4H-carborundum (No. 186), N substitutional on C complexed with a C antisite on the Si site, 4H polytype, charge 0, Cs symmetry, atom: the defect's C, with 3 C as neighbours by DFT-r2SCAN -> single-atom (Einstein) wavenumber (stiffest axis, with all other atoms held) 788 cm-1, single-atom (Einstein) wavenumber (middle axis, with all other atoms held) 786 cm-1, single-atom (Einstein) wavenumber (softest axis, with all other atoms held) 474 cm-1